Calculated properties

formula, space group, system, functional, remark, result
extra gold atom in organosilicate glass (SiCOH) in which every Si bears one methyl group, -, "charge state -1, averaged over the lowest-energy site in each cell", r2SCAN, this method missed its lab check; the glass is a bond-switching model, distance between Au and the closest atom 1.95 Å
Ti, "P63/mmc, no. 194", Au substituting for Ti at the I2 intrinsic stacking fault on (0001), r2SCAN, this method probably overstates the magnetism, nearest-neighbour distance of Au at the site closest to the fault plane 2.902 Å; dNN(Au) far from the fault 2.873 Å; relaxation volume Ω_rel in the bulk-like region distant from the fault -1.8 Å^3